First-principles data

4H-SiC, Al-for-Si substitution complexed with an O-for-C substitution, 4H polytype, charge +1, on the Si site with 4 C at 1.88 to 1.89 Å and the C site with 4 Si at 1.88 to 1.90 Å, atom: Al with 3 C at 1.94 Å and 1 O at 2.07 Å, part of the defect; PBEsol ΔSCF on r2SCAN geometries (remark: such values missed their lab check, which had only other elements); Al 2p core-level binding energy shift relative to substitutional Al on the Si site in charge state -1: 1.76 eV
amorphous Al2O3 on bixbyite In2O3(001), Al atom (bonded to 4 O at 1.75 to 1.84 Å; 1.9 Å from the defect's centre; 0.9 Å into the amorphous Al2O3 from the interface) at an O vacancy (charge 0; 0.1 Å into the amorphous Al2O3 from the interface) in a stack; HSE06 ΔSCF (remark: atoms' shifts narrowly missed their lab check; one small model of the interface; includes a wider rearrangement of the stack; the frozen core made Al's shifts 12% off in test molecules); Al 2p binding energy shift relative to the average inside the defect-free amorphous Al₂O₃: -0.19 eV